First-principles data

* ZnS (F-43m), interstitial Na at the intrinsic stacking fault on (111), charge +1: HSE06 on r2SCAN geometries (remark: not checked against measurements) minimum segregation energy over sites in the planar fault, for the side of the polar fault on which the defect has the lower energy, negative if bound to the fault -0.418 eV